We ran PBEsol ΔSCF on r²SCAN+rVV10 geometries on a surface Ti atom (bonded to 8 Si, and to F of the adsorbate; 0.1 Å above the adsorbate-free surface's top heavy atom) beside intact adsorbed SiF4 on clean C54-TiSi₂(001) (at a coverage of 0.64/nm²) (remark: its lab check passed, but had no case like this; the thin slab distorts; the surface is metastable, as it has a lower form; its calibration, in a metal, may not carry over; a bond of the surface opens) and found that its Ti 2p3/2 core-level binding energy relative to EF (calibrated against one experimental peak) is 454.15 eV.

When TiN(111), with a full layer of O in the places of the next N is calculated with RPBE ΔSCF on r²SCAN+rVV10 geometries (remark: its lab check passed, but had no case like this; an idealized termination; its calibration, in a metal, may not carry over), the binding energy of titanium 2p3/2 core electrons in the bulk interior, relative to the Fermi energy and calibrated to one measured line is 454.75 eV.